DFT results

hBN:C [C_B at (0,0), (0,1), (1,1) + C_N at (0,0), (1,0), (1,1), strain (−1%, −1%)] by ΔSCF with r2SCAN => ΔE (ground state → triplet) 1.35 eV